DFT results

compound  symmetry  system  theory  result
TaSiSb  #129  -  r2SCAN meta-GGA  heat of formation -0.32 eV atom⁻¹
Na₂TaBiO₆  #146  +1.6% biaxial (101̄0) strain at constant perpendicular cell length  DFT (PBEsol)  lowest zone-centre optic mode frequency (negative when imaginary) 52.42 1/cm; average high-frequency dielectric constant 6.348; static refractive index n(0) averaged over directions 2.519